Simulation summary

crystal  space group  system  theory  remark  mean electron mass [electron masses]
SiH$_{3}$Cl  Cmc2$_{1}$, no. 36  -  HSE06+D3  -  0.71
Rb2SBr4  I4/mmm  +4.5% shear strain between [100] and [001]  rMS-RPBEl  doubtful  1.09
AgInOS  P2$_{1}$/c, no. 14  -  HSE06  -  0.32
LaCuO$_{2}$  P6$_{3}$/mmc, no. 194  -  AM05  -  0.83
CsRb$_{2}$MnO$_{4}$  I-42m, no. 121  -  r²SCAN  -  2.34
tetragonal perovskite SnTiO$_{3}$  -  -  AM05  doubtful  0.98
RbSc$_{2}$TlSe$_{4}$  P-6m2, no. 187  -  LDA  -  0.78
SbGaS3  R3m  -  vdW-DF2  -  0.42
MnS  I-4m2, no. 119  -  SCAN  -  1.66
BeGa2Te4  I-4  +1% biaxial strain in the (001) plane  GLLB-SC  -  0.48
InSH  Pm  +1% uniaxial strain along [001]  SCAN+rVV10  -  0.32
C8H7BrO2  P-1  +2% biaxial strain in the (001) plane  rVV10  -  6.29
NbSeSH  R3m  -3% uniaxial strain along [11-20]  TM  doubtful  0.66
C5H4Br2OS2  C2/c  -  rVV10  doubtful: the result may have an error that comes from the set-up or the analysis  1.46
C10H4Br2N4S4  P21/c  at 4 GPa  LDA  -  1.49
C$_{14}$H$_{18}$Br$_{2}$At$_{2}$N$_{2}$  P-1, no. 2  +1.5% [100] uniaxial strain  PBEsol  doubtful  3.37